freestanding (110)-oriented tetragonal HfO2 (P42/nmc) thin film with a thickness of 8 cation layers, H2O adsorbed on both surfaces at 2 per 26 Å² each, indexed to lattice parameters 3.6, 3.6 and 5.2 Å / PBEsol on r2SCAN+rVV10 geometries (remark: the same calculation in r2SCAN+rVV10 missed its lab check; it may have no barrier to the lower form; only metastable) / surface energy σ (mean of both faces, relative to the crystal and free H2O at 0 K) -0.33 J/m2 / ΔE_ads per H2O vs. the bare slab (exothermic if negative) -1.728 eV
a free-standing (110) film of 6 cation layers cut from tetragonal (P42/nmc) ZrO2, indexed on a 3.6 × 3.6 × 5.2 Å cell, 1×2 cell, bare, held to its symmetry / LDA on r2SCAN+rVV10 geometries (remark: not checked against measurements; keeps its phase only while its symmetry is held) / surface energy σ (mean of both faces) 1.96 J/m2 / ΔE_tot w.r.t. the bulk P21/c phase 594.9 meV per cation / unsigned vacuum potential jump ΔV_vac between opposite faces 0.00 eV
free-standing (011) slab of monoclinic (P21/c) Hf0.5Zr0.5O2 with 8 cation layers, interleaved Hf and Zr planes, top and bottom surfaces each with 2 H2O adsorbed per 38 Å² cell / PBEsol on r2SCAN+rVV10 geometries (remark: the same calculation in r2SCAN+rVV10 missed its lab check) / surface energy σ (mean of both faces, relative to the crystal and free H2O at 0 K) 0.16 J/m2 / ΔE_ads per H2O vs. the bare slab (exothermic if negative) -1.646 eV
orthorhombic ScSi(1 3 0) slab (space group Cmcm), outer planes as cut: Sc/Sc/Si/Si at depths of 0.0/0.4/0.8/2.1 Å, axes: 4.0 × 9.9 × 3.7 Å / RPBE//rev-vdW-DF2 (remark: not checked against measurements) / surface energy σ (at mid-range chemical potentials) 1.75 J/m2